[r2SCAN+rVV10] Si(100)-(2×1), with one OH and one H on each dimer, and every OH on the same side of the row, band of the torsion of CH3 bonded to C (mixed with the skeletal bend at Hf bonded to three N and O; skeletal bend at N bonded to two C and Hf; one mode per cell) at the reacting site after the step O-H* + Hf(NEtMe)4 → O-Hf(NEtMe)3* + HNEtMe, 1.2 nm² cell (remark: not checked against measurements; this method's intensities are noisy on Si and Ge, and weak ones by twofold or more; the product may have lower forms): surface-normal component of the infrared intensity per cell = 1.3 km/mol
[HSE06 hybrid DFT] amorphous SiO2 on amorphous InGaZnO4 (model 2), Ga atom (bonded to 5 O at 1.83 to 2.06 Å; 4.8 Å into the amorphous InGaZnO4 from the interface) in a stack (remark: one small model of the interface): Ga IAO charge (ground state) = 1.08 e
[optB88-vdW//rev-vdW-DF2] decomposition of adsorbed NH to H and N adatoms over nickel-terminated delta-Ni₂Si(100) (lattice constants ordered b < a < c) (remark: not checked against measurements): ΔrE for separately adsorbed species = 0.64 eV
[HSE06 on r2SCAN+rVV10 geometries] layered hexagonal phase of AlN with an yttrium cation fraction of 16.7%, constrained to stay flat, in-plane cell vectors of the wurtzite phase's (0001) plane scaled by +3% biaxial strain, one special quasi-random Al₄₀Y₈N₄₈ cell (remark: this method missed its lab check): theoretical band gap (counting any defect levels) = 3.2 eV